SrCaTi2O6 in Fm-3m by optB88-vdW (remark: doubtful: the cell and its end members may not have kept one structure) => energy of mixing ΔE_mix (reference states: SrTiO3 and CaTiO3, both in space group Pm-3m) 2.862 meV/atom